Calculated properties

compound & case & functional & Ga 4s share of the extra electron's orbital in the relaxed anion [%] & O 2p share of the extra electron's orbital in the relaxed anion [%] & I 5p share of the extra electron's orbital in the relaxed anion [%] & Ga 4p share of the extra electron's orbital in the relaxed anion [%] & share of the extra electron's orbital in the relaxed anion that lies outside the free atoms' occupied shells [%] & root-mean-square radius of the extra electron's orbital in the relaxed anion [Å] \\
\hline
gaseous GaOI & name: iodooxogallium & ωB97M-V//ωB97X-D3(BJ) & 33 & 26 & 22 & 13 & 7 & 2.2 \\